Simulation summary

We ran r2SCAN+D3(BJ) on a 2D form of rhombohedral tungsten disulphide (layer count 2) and found that its hole effective mass mh* harmonically averaged over directions is 0.936 m_e.
We ran DFT-PBEsol on AlScY₂O₆ in P6̄m2 and found that its hole effective mass mh* harmonically averaged over directions is 1.397 m_e, its Hill shear modulus is 76.83 GPa, its modulus of elasticity (Hill average) is 200.5 GPa, its elastic constant C11 is 259.8 GPa and its elastic constant C12 is 131.9 GPa.
We ran revTPSS on Al₃ScYN₅ in Cm and found that its hole effective mass mh* harmonically averaged over directions is 0.559 m_e.
When a sheet of Mo2S3Te in Cm (1 layer) is calculated with r2SCAN+D3(BJ) (remark: doubtful), the hole effective mass mh* harmonically averaged over directions is 1.239 m_e.